Calculated properties

Formula & Symmetry & Functional & Theoretical electronic band gap [eV] \\
\hline
intermetallic Hf₃FeRh₂ & P4/mmm & HSE & 0.00 \\